At the DFT (PBE) level, the (010) surface of IrNiSi2 (Pmc21) (17.9 Å film) shows an average nearest-neighbor distance of 2.334 Å, a geometric slab thickness excluding atomic radii of 16.80 Å and a min. internuclear distance of 2.312 Å.